Computed values

DFT (LDA) predicts that Ge1 N2 O1 Si1 (P2_1) ((010) plane strained biaxially by +1.5%, remaining dimensions unchanged) has a calculated band gap of 3.51 eV.
DFT-PBE predicts that Sc2BiFeO6 (Cm) has a calculated band gap of 1.19 eV.
LAK predicts that Mo2 Nb3 W2 (Fmm2) (ε_biax = +1.5% in the (001) plane) has a calculated band gap of 0.00 eV.
r2SCAN+rVV10 predicts that Ge1 Se1 Sn1 Te1 (Pmc2_1) (ε_biax = -1% in the (100) plane) has a calculated band gap of 0.57 eV.